bare W(110) versus amorphous SiO2 with 4.1 OH per nm², initial uptake of (cyclopentadienyl)tris(dimethylamido)hafnium after the inhibitor 1-hexyne (100 Pa; a layer with a one-molecule gap in each cell wherever it stays), precursor at 10 Pa | transition-state theory on rev-vdW-DF2//r²SCAN+rVV10 (no better than guessing on published processes) (remark: this method missed its lab check on sticking probabilities; first steps on ideal surfaces, not a film's selectivity; one patch of a glass that a learned potential made; the slab has a lower form; this approach missed its lab check on selectivity; uptake on W(110) is rough) | log10 of the ratio of the uptake rate on W(110) to that on SiO$_2$ at 150 °C: -35.7 | log10 of the ratio of the uptake rate on W(110) to that on SiO$_2$ at 250 °C: -31.0 | log10 of the ratio of the uptake rate on W(110) to that on SiO$_2$ at 350 °C: -27.7